Simulation summary

[r²SCAN] KBa2SiO4F (I4/mcm): ε∞ = 2.97, lowest optical phonon frequency at Γ = -35 cm⁻¹, ω_max(Γ) with LO–TO splitting = 965 cm⁻¹
[r²SCAN] Ba8Bi6O21 (P-1): lowest of the three principal plasma energies = 0.93 eV, middle principal plasma frequency normalised by the highest = 0.86, solar absorptance αs (flat surface) = 81 %, light transmittance τv of a layer of thickness 10 nm under daylight illumination = 73 %, plasmonic figure of merit −ε′/ε″ at 633 nm = 0.00, reflectance at 633 nm = 19 %